First-principles data

With PBEsol, we obtain for CrNbN2 (R-3m) a magnetic moment of 0.46 μB/atom. Calculations on CdIn2HfO4 (P-3m1) with PBE+D3(BJ) yield a V/N of 17.7 Å^3/atom.